We ran PBEsol on Nb grain-boundary diffusion in the Σ = 11 (113)[1-10] symmetric tilt GB of FCC Ir (remark: the same calculation in r2SCAN missed its lab check) and found that its ΔE_seg (reference: most stable solute site in bulk Ir, negative = segregation favored) is -0.11 eV.